MgSc2MoO6 (#146) was studied in r²SCAN, where its largest single-site spin moment (m_max) equals 1.226 μB.
Within r2SCAN+rVV10, inverse spinel NiGa2O4 (#74) (remark: not the ground state) is found to have a largest single-site spin moment (m_max) of 1.667 μB.
A germanium-for-antimony substitution in Ba2ScSbO6 (#225) (1 in 4) was studied in r2SCAN+rVV10, where its largest single-site spin moment (m_max) equals 0.098 μB.
A neutral vacancy on the gallium sublattice (site 6 of 6) in Ga3AlP4 (#156) (48-atom cell) was studied in vdW-DF2, where its largest single-site spin moment (m_max) equals 0.278 μB.
Cu2FeSiSe4 (Fmm2) was studied in vdW-DF-cx, where its largest single-site spin moment (m_max) equals 3.222 μB.
AgCuF6 (#148) was studied in r²SCAN, where its largest single-site spin moment (m_max) equals 1.066 μB.
NiTa2F12 (P-1) was studied in HSE03, where its largest single-site spin moment (m_max) equals 1.810 μB.
Within r²SCAN, a neutral vacancy on the arsenic sublattice (site 1 of 3) in GaAl6P4As3 (#160) (42-atom cell) is found to have a largest single-site spin moment (m_max) of 0.124 μB.